Simulation summary

We ran HSE on an N vacancy near the interface of Si3N4 on GaN(1-100) (1.6 Å into the GaN from interface 2, at a site bonded to 4 Ga) (remark: one site in one model) and found that its total spin magnetic moment (q = +2) is 1 Bohr magnetons, its R_min(Ga-Ga) across the vacancy (charge +2) is 3.45 Å and its largest atomic Hirshfeld spin population, on Ga, charge state +2 is 0.20 Bohr magnetons.